DFT results

Y2Ni2BiSb (R3m), (11-20) surface, 9.1 Å film | r2SCAN (remark: doubtful: it includes the strain energy of another functional's geometry) | surface energy 1.3 J m⁻²
Cd<sub>3</sub>Se<sub>2</sub>Te (11-20) surface (P3m1), film 4.4 angstroms in thickness | PBEsol | surface energy 0.2 J m⁻²